- CsRbCl8 (Pc), -0.75% biaxial strain in the (100) plane: MACE-MPA-0 (machine-learned potential) total energy per atom referenced to zero strain 0.106 meV atom⁻¹, avg. in-plane stress (+ = tension) -0.067 GPa
- rhombohedral CuHFCl (R3m, rhombohedral), under biaxial strain of +1% in the (0001) plane: PET-MAD-S 1.6+D3(BJ) (machine-learned potential) total energy per atom referenced to zero strain 0.954 meV atom⁻¹, avg. in-plane stress (+ = tension) 0.920 GPa
- cubic Pb₂RuTaO₆ (Fm3̄m, cubic), external pressure of 4 GPa: MACE-MPA-0 (machine-learned potential) mean atomic volume 13 A^3/atom
- cubic Ca₃PbSe (Pm3̄m, cubic), external pressure of 1 GPa: DFT (PBEsol) mean atomic volume 31 A^3/atom
- trigonal AlGaN₂ (P3m1, trigonal): DFT (PBE) theoretical density 4.624 g/cm³, avg. NN distance rNN 1.925 Å, length of lattice vector a 3.173 Å, cell parameter along the c axis 10.28 Å, average N-site bond length (4 nearest neighbors) 1.938 Å
- orthorhombic In₂Ga₂Sb₃As (Pmm2, orthorhombic): revPBE+D3(BJ) (remark: doubtful) density of states within about 0.2 eV of the Fermi energy 0.013 states/eV per atom
- hexagonal Si₃P₄ (P6₃/m, hexagonal), external pressure of 3 GPa: HSE06+D3(BJ) calculated band gap 0.6 eV
- tetragonal Ga₃N₂Sb (I4̄m2, tetragonal): PET-OMat-S (machine-learned potential) mean atomic volume 17 A^3/atom
- TaN (I41md), +2% biaxial strain in the (001) plane, other dimensions held: r2SCAN meta-GGA electron band mass 0.52 m_0
- monoclinic Sr₂HfRuO₆ (C2/m, monoclinic), under biaxial strain of +1.5% in the (001) plane: r2SCAN meta-GGA calculated band gap 0.0 eV
- monoclinic Ti₃CoNi₄Si₄ (Pm, monoclinic): PET-OMat-S (machine-learned potential) E_f -0.7 eV per atom
- BiRuO3 (R3c): DFT-LDA density of states within about 0.2 eV of the Fermi energy 0.697 states/eV per atom